Computed values

compound, space group, measured, method, remark, enthalpy of formation [eV per atom]
CsRb, P21/m, -, PET-MAD-S 1.6 (machine-learned potential), -, 0.00
Mg2In4SbAs, Cc, -, LAK, doubtful: it includes the strain energy of another functional's geometry, -0.04
Fe2PtPd, Pmmm, -, SevenNet-l3i5 (machine-learned potential), -, -0.18
NiSi, Pmmn, "NiSi (Pnma): formation enthalpy = -89.6 kJ/mol, or -0.464 eV/atom (298 K)", DFT (PBE), doubtful: it includes the strain energy of another functional's geometry, -0.45